{"formula": "RhAl (CsCl prototype), Σ3 (112)[1-10] symmetric tilt GB, O interstitial", "case": "lowest-energy interstitial site, one solute atom per 0.87 nm²", "xc": "r2SCAN", "remark": "not checked against measurements", "interstitial segregation energy with respect to bulk RhAl (negative if segregation is exothermic) [eV]": -1.74}
{"formula": "interstitial O at the coincidence interface of RhAl(110) with O-terminated α-quartz SiO2(0001)", "case": "1 solute per 1.25 nm², 10:6 surface unit cell match, twist angle 0°, SiO2 strain 0.9% and -1.1%", "xc": "PBEsol", "remark": "not checked against measurements; an idealized interface, with no sites tried inside the SiO2; the partner has distorted", "E_seg at the most stable site, relative to a bulk RhAl interstitial site (negative = bound) [eV]": -2.71}